DFT results

| compound | space group | case | functional | remark | result |
|---|---|---|---|---|---|
| cubic VSn | P213 | - | GGA-PBEsol | - | ΔEf 0.0 eV/atom |
| AgI4 | C2/m | - | r2SCAN+D3(BJ) | - | volumetric mass density 4.925 g cm⁻³; ⟨dNN⟩ 2.821 Å; unit cell dimension a 7.828 Å; b-axis length 15.40 Å; unit-cell edge length c 7.059 Å; conventional-cell β 102.8 degrees |
| orthorhombic K2VCl3F | Immm | antiferromagnetic order between adjacent (110) planes | HSE12s | - | maximum spin magnetic moment on a single atom 2.698 Bohr magnetons |
| UPdBi2 | P4/nmm | - | HSE | doubtful: it includes the strain energy of another functional's geometry | ΔEf -0.7 eV/atom |
| orthorhombic ZnSiSbP | I212121 | - | HSE | - | average electron effective mass 0.21 m_e |
| IBr3 | P-1 | at 4 GPa | DD-r2SCANH | - | calculated lowest direct band-gap energy E_dir 1.758 eV |
| Ag2HgSiSSe3 | Cm | - | GGA-PBEsol | - | median energy of optical excitations 3.326 eV |
| C10H8As3O6V | C2 | - | DFT-LDA | - | calculated band gap Eg 1.7 eV |